Calculated properties

Hf3Ru4Ge4 (Immm) | r²SCAN | atomic volume 16.2 Å^3/atom
PuRuB4 (Cmmm) | GGA-PBEsol (remark: not the ground state) | N(E) within ~0.4 eV of EF 0.875 states/eV per atom | near-EF spin polarization 69.31 % | maximum spin magnetic moment on a single atom 4.116 Bohr magnetons
Cd2Zn3S3Te2 (R3m) | MACE-MPA-0 (machine-learned potential) | softest optical mode frequency at q = 0 (negative if unstable) 26.72 cm^-1
Sn3Si2 (R-3m), +2% biaxial strain parallel to (0001) | GGA-PBEsol | N(E) within ~0.2 eV of EF 0.046 states/eV per atom | energy difference ΔE with respect to the unstrained lattice 8.205 meV per atom | average in-plane normal stress (+ tensile, − compressive) 2.264 GPa
Sc2FeCo3 (R-3m), +1.6% biaxial strain in the (0001) plane | HSE06 | calculated energy band gap 0.00 eV
CrNi (Pm-3m) | HSE06 | net magnetic moment μ 0.00 μB per atom
HfZrVS6 (Cm), AFM stacking of FM (110) layers | LDA | N(E) within ~0.4 eV of EF 0.501 states/eV per atom | maximum spin magnetic moment on a single atom 0.771 Bohr magnetons
Ba4CuAuSi6 (Fmm2) | r²SCAN (remark: without LO-TO splitting) | ω_max(Γ) 407 cm^-1
CTe2 (Cmce), under 4 GPa pressure | HSE06+D3(BJ) | N(E) within ~0.2 eV of EF 0.089 states/eV per atom
Fe3B (Pnma), +1% biaxial strain parallel to (010) | HISS | calculated energy band gap 0.00 eV
CrB (Cmcm), +3% shear strain between [001] and [010] | r²SCAN | average nearest-neighbour interatomic distance 1.945 Å | shortest bond length from B to its first coordination sphere 1.754 Å | longest B bond length in the first coordination shell 1.787 Å
CdHg2S2Se (R3m), ε_biax = -2.25% in the (0001) plane, all other strains zero | GGA-PBEsol | calculated energy band gap 0.00 eV
OsTlBr6 (R-3m) | GGA-PBEsol | ΔHf -0.44 eV per atom
CuHgScTe3 (Cm) | M06-SX | calculated energy band gap 1.82 eV
Cu3PSSe3 (Cm) | r²SCAN | atomic volume 19.6 Å^3/atom
Y2OS2 (P4/nmm), on the lattice of Bi2OS2 | HSE06+D3(BJ) | incompressibility 70 GPa